Calculated properties

r2SCAN+rVV10 predicts that the reaction Si-H* + La(iPrCp)3 → Si-La(iPrCp)2* + iPrCpH (ligand exchange on a hydrogen-ended surface) on Si(100)-2×1 fully terminated by H–Si–Si–H dimers (simulation box cross-sectional area: 1.18 nm2) has a final length of the La-Si bond formed in the reaction of 3.16 angstrom.